DFT results

trigonal Mg2Sb2Yb (#164) by r2SCAN+rVV10 -> interband contribution to ε2 at 3 eV 13, interband contribution to ε2 at 5 eV 12
orthorhombic S4Sc6Si (#63) by r²SCAN -> interband contribution to ε2 at 0.5 eV 69, interband contribution to ε2 at 0.75 eV 37, interband contribution to ε2 at 1 eV 31, interband contribution to ε2 at 1.25 eV 25, interband contribution to ε2 at 1.5 eV 17, interband contribution to ε2 at 2 eV 7.7
orthorhombic Nb5Ru6V (#71) by r²SCAN -> interband contribution to ε2 at 3 eV 30, interband contribution to ε2 at 5 eV 15
monoclinic LaNiZn (#12) by r²SCAN -> interband contribution to ε2 at 0.5 eV 73, interband contribution to ε2 at 0.75 eV 48, interband contribution to ε2 at 1 eV 30, interband contribution to ε2 at 1.25 eV 25, interband contribution to ε2 at 1.5 eV 24, interband contribution to ε2 at 2 eV 19